bare β-Si3N4(10-10), C atom (in C2H5; bonded to 3 H and C) of reacted ZnEt2 (split into C2H5Zn (on N) and C2H5 (on Si)), coverage 0.76 per nm² by r2SCAN ΔSCF on r2SCAN+rVV10 geometries (remark: not checked against measurements; other products may be lower) → shift in C 1s core-electron binding energy from that of C bonded to 3 H and C in gas-phase ZnEt2 0.06 eV, initial-state part of the C 1s shift (relative to C bonded to 3 H and C in gaseous ZnEt2) 1.16 eV, C 1s CLS, final-state part, vs. C bonded to 3 H and C in ZnEt2(g) -1.10 eV
amorphous Al2O3 with 7.2 OH per nm², C atom (bonded to 3 H and Si; one of 3 alike) of intact adsorbed SiMe3(OMe), coverage 0.90 per nm² by r2SCAN ΔSCF on r2SCAN+rVV10 geometries (remark: not checked against measurements; one small patch, and a learned potential made the glass; the surface is metastable, as it has a lower form) → C 1s core-level shift vs. C bonded to 3 H and Si in gas-phase SiMe3(OMe) 0.05 eV
clean Al(111), C atom (in C4H10Ga; bonded to 3 H and C; one of 2 alike) of reacted GaEt3 (split into C4H10Ga (on Al) and C2H5 (on Al)), coverage 0.91 per nm² by r2SCAN ΔSCF on r2SCAN+rVV10 geometries (remark: not checked against measurements; other products may be lower) → C 1s core-level shift vs. C bonded to 3 H and C in gaseous TEGa (adsorbate-free surface work function added) -1.55 eV, initial-state part of the C 1s shift (relative to C bonded to 3 H and C in gaseous GaEt3, after adding the adsorbate-free surface's work function) 0.31 eV, final-state (screening) part of the C 1s shift (relative to C bonded to 3 H and C in gaseous GaEt3, after adding the adsorbate-free surface's work function) -1.86 eV
clean monoclinic HfO2(-111) surface, C atom (in C9H17N2Zr; bonded to 3 H and N; 1.7 Å above the adsorbate-free surface's top heavy atom; one of 3 alike) of the adsorbed product of the step ZrCp(NMe2)3 → Zr(C5H5)(NMe2)2* + NMe2*, coverage 0.76 per nm² by r2SCAN ΔSCF on r2SCAN+rVV10 geometries (remark: not checked against measurements; the product may have lower forms) → ΔBE(C 1s) relative to C bound to 3 H and N in CpZr(NMe2)3 vapor -0.13 eV, initial-state part of the C 1s shift (relative to C bonded to 3 H and N in gaseous ZrCp(NMe2)3) 1.09 eV, final-state contribution to the C 1s core-level binding-energy shift relative to C bonded to 3 H and N in gas-phase ZrCp(NMe2)3 -1.22 eV
bare Rh(111), C atom (bonded to 3 C, and to Rh of the surface) of intact adsorbed Pt(MeCp)Me3, coverage 1.01 per nm² by RPBE ΔSCF on r2SCAN+rVV10 geometries (remark: not checked against measurements; partly dissociated, with a bond stretched by over 18%) → core-level C 1s binding-energy shift (relative to C bonded to 3 C and Pt in gaseous Pt(MeCp)Me3, after adding the adsorbate-free surface's work function) -1.82 eV
amorphous SiO2 with 2.1 OSiMe3 and 2.1 OH per nm², C atom (in C7H6O; bonded to H and 2 C; one of 5 alike) of reacted benzaldehyde (turned into C8H9O (with CH3 from the slab, on Si)), coverage 0.69 per nm² by PBEsol ΔSCF on r2SCAN+rVV10 geometries (remark: not checked against measurements; one small patch, and a learned potential made the glass; the surface is metastable, as it has a lower form; other products may be lower) → core-level C 1s binding-energy shift (relative to C bonded to H and 2 C in gaseous benzaldehyde, a mean over 5 such atoms) -1.52 eV
clean surface of InGaZnO4 in the amorphous phase, C atom (in C2H6N; bonded to 3 H and N; C-N 1.48 Å; one of 2 alike) of the adsorbed product of the step Hf(NMe2)3* → Hf(NMe2)2* + NMe2* (earlier: Hf(NMe2)4 dissociates at its bond to NMe2), coverage 0.86 per nm² by HSE06 ΔSCF on r2SCAN+rVV10 geometries (remark: not checked against measurements; one small patch, and a learned potential made the glass; the product may have lower forms) → C 1s CLS referenced to C bonded to 3 H and N in free Hf(NMe2)4, average of 8 like atoms 0.72 eV
bare GaN(10-10), C atom (bonded to H and 2 C, and to Ga of the surface) of intact adsorbed Pt(MeCp)Me3, coverage 1.01 per nm² by HSE06 ΔSCF on r2SCAN+rVV10 geometries (remark: not checked against measurements; partly dissociated, with a bond stretched by over 18%; at best metastable, as a reacted form is lower) → core-level C 1s binding-energy shift (relative to C bonded to H, 2 C and Pt in gaseous Pt(MeCp)Me3, 1.41, 1.43 and 2.33 Å from its heavy neighbours) -1.35 eV
clean monoclinic ZrO2(-111) surface, C atom (bonded to 3 H and N; one of 3 alike) of intact adsorbed NMe3, coverage 0.75 per nm² by r2SCAN ΔSCF on r2SCAN+rVV10 geometries (remark: not checked against measurements) → core-level C 1s binding-energy shift (relative to C bonded to 3 H and N in gaseous NMe3) -0.14 eV, initial-state part of the C 1s shift (relative to C bonded to 3 H and N in gaseous NMe3) 1.27 eV, final-state (screening) part of the C 1s shift (relative to C bonded to 3 H and N in gaseous NMe3) -1.41 eV
clean Cu(100), C atom (bonded to H, 2 C and Hf; one of 5 alike) of intact adsorbed HfCp(NMe2)3, coverage 0.99 per nm² by PBEsol ΔSCF on r2SCAN+rVV10 geometries (remark: not checked against measurements; the hole is probably overscreened in this small cell; a charge-transfer final state, so the main line may lie higher) → core-level C 1s binding-energy shift (relative to C bonded to H, 2 C and Hf in gaseous HfCp(NMe2)3, after adding the adsorbate-free surface's work function) 0.15 eV
cubic BN (F-43m, no. 216), carbon at the boron position complexed with carbon at the nitrogen position, charge 0, atom: C with 1 C at 1.50 Å and 3 B at 1.58 Å, part of the defect by HSE06 ΔSCF on r2SCAN geometries (remark: such values missed their lab check) → C 1s core-level shift with respect to C_N in the -1 charge state 2.11 eV
hydroxylated hexagonal La2O3(0001) (10.0 OH/nm²), C atom (in C9H24N3Zr; bonded to 3 H and N; one of 3 alike) of the adsorbed product of the step O-H* + Zr(NEtMe)4 → O-Zr(NEtMe)3* + HNEtMe, coverage 0.83 per nm² by r2SCAN ΔSCF on r2SCAN+rVV10 geometries (remark: not checked against measurements; one of several forms of this termination; the surface is metastable, as it has a lower form; the product may have lower forms; a little less sure, as it converged slowly) → core-electron binding-energy shift, C 1s, relative to C bonded to 3 H and N in Zr(NEtMe)4 gas, averaged over 4 such sites -1.47 eV, final-state (screening) part of the C 1s shift (relative to C bonded to 3 H and N in gaseous Zr(NEtMe)4, a mean over 4 such atoms) -0.80 eV
clean Cu2O(111), C atom (bonded to 2 C and N) of intact adsorbed aniline, coverage 0.81 per nm² by r2SCAN ΔSCF on r2SCAN+rVV10 geometries (remark: not checked against measurements; another termination may be more stable; the surface is metastable, as it has a lower form; includes a rearrangement of the slab; less sure, as electrons probably drifted into a level that the hole pulls down) → ΔBE(C 1s) vs. C bonded to N and 2 C in C6H5NH2(g) -0.21 eV, final-state (screening) part of the C 1s shift (relative to C bonded to N and 2 C in gaseous aniline) -1.78 eV
β-Ga2O3 (010) surface without adsorbates, C atom (in C4H10Ga; bonded to 2 H, C and Ga; C-C 1.53 Å, C-Ga 1.96 Å) of reacted GaEt3 (split into C4H10Ga (on O) and C2H5 (on Ga)), coverage 0.73 per nm² by HSE06 ΔSCF on r2SCAN+rVV10 geometries (remark: not checked against measurements; the surface is metastable, as it has a lower form; other products may be lower) → C 1s BE shift from C bonded to 2 H, C and Ga in gaseous GaEt3 0.10 eV
bare 2×2 adatom–rest-atom reconstructed (111) face of Si, C atom (in CH3AlCl; bonded to 3 H and Al) of reacted AlMe2Cl (split into CH3AlCl (on Si) and CH3 (on Si)), coverage 0.65 per nm² by r2SCAN ΔSCF on r2SCAN+rVV10 geometries (remark: not checked against measurements; the real surface's full reconstruction is left out; other products may be lower) → ΔBE(C 1s) vs. C bonded to 3 H and Al in AlMe2Cl(g) -1.39 eV, ΔEi of the C 1s level w.r.t. C bonded to 3 H and Al in gaseous AlMe2Cl 0.30 eV, C 1s core-level shift, final-state (screening) term, referenced to C bound to 3 H and Al in gaseous Al(CH3)2Cl -1.69 eV
bare NiSi(010), in the setting Pnma, whose b is the shortest axis, C atom (bonded to 2 C and 2 Co) of intact adsorbed dicobalt hexacarbonyl tert-butylacetylene, coverage 0.44 per nm² by PBEsol ΔSCF on r2SCAN+rVV10 geometries (remark: not checked against measurements; the thin slab distorts; the surface is metastable, as it has a lower form; partly dissociated, with a bond stretched by over 18%; a bond of the surface opens) → core-level C 1s binding-energy shift (relative to C bonded to 2 C and 2 Co in gaseous CCTBA, after adding the adsorbate-free surface's work function) -2.11 eV